DFT results

r²SCAN gives Ga$_2$Ir$_2$CoMnTi$_2$ [P$\bar{4}$m2] an ε$_2$^inter(0.5 eV) of 34, an ε$_2$^inter(0.75 eV) of 33, an ε$_2$^inter(1 eV) of 23, an ε$_2$^inter(1.25 eV) of 17, an ε$_2$^inter(1.5 eV) of 19 and an ε$_2$^inter(2 eV) of 15.
r²SCAN predicts that Mg3ZrAu2 [Pmc21] has a L* value of 84, a CIE 1976 a* coordinate of -1, a CIELAB b* of 2 and a C* (CIELAB color) of 2.
r²SCAN predicts that ThCeBa$_2$O$_6$ [P2$_1$/c] has a density of states effective mass for electrons of 48 m0, an effective DOS N$_c$ (T = 300 K) of 8.4e+21 per cm³, an energy difference between the first and second conduction bands of 0.00 eV, an effective mass (holes) of 1.6 m0, a m$_h$* (DOS) of 2.0 m0 and an effective valence band density of states (300 K) of 7e+19 per cm³.
r²SCAN predicts that Fe$_4$ZrMg [F$\bar{4}$3m] has a magnetisation μ$_{0M}$ of 1.07 T and a spin polarisation P(E$_F$) of -70 %.
r²SCAN gives NbHf$_4$ScSi$_4$ [P4/m] a magnetization M of 0.07 μ_B/atom.
HSE06 gives NaNF [P2$_1$/c] a calculated smallest direct gap of 6.30 eV and a calculated band gap in the presence of spin-orbit coupling of 6.30 eV.
r2SCAN+rVV10 gives Y$_4$SbAs$_2$Te [P2/m] a ratio of absorption cross-section to particle volume for a small sphere suspended in water at wavelengths of 400 to 700 nm of 10 μm²/μm³ and a ratio of absorption cross-section to particle volume for a small sphere suspended in water at wavelengths of 700 to 1350 nm of 7.4 μm²/μm³.
r²SCAN predicts that Ir$_4$ZrHf$_2$Mg [R$\bar{3}$m] has a V/N of 17.1 Å^3/atom.
r²SCAN predicts that SnTa$_4$C$_2$P [P$\bar{6}$m2] has an E$_{form}$ of -0.61 eV per atom.
r2SCAN+U predicts that mullite-type Al$_2$Fe$_2$Bi$_2$O$_9$ has a logarithmic volume derivative of the magnetic moment of 0.04 and a modulus of hydrostatic compression of 107 GPa.
r²SCAN predicts that BaCuAmO$_5$B [P4bm] has a B–O nearest-neighbor distance of 1.38 angstrom, a Cu–O nearest-neighbor distance of 1.94 angstrom, an Am–O nearest-neighbor distance of 2.46 angstrom and a Ba–O nearest-neighbor distance of 2.78 angstrom.
r2SCAN+rVV10 predicts that ReOCl$_4$ [P2$_1$/c] has a modulus of the Re atomic spin moment with SO coupling of 0.28 μB.